Calculated properties

| Formula | Symmetry | Case | Method | Frequency below which heat is carried (50%) [cm-1] | Frequency below which heat is carried (90%) [cm-1] |
|---|---|---|---|---|---|
| B4 La2 O9 | P-1 | absolute temperature 600 K | r2SCAN | 64 | 244 |